Simulation summary

r2SCAN gives SmAgS₂ (P4₃2₁2) a nearest neighbours (Ag–S) of 2.48 Å and a nearest neighbours (Sm–S) of 2.79 Å.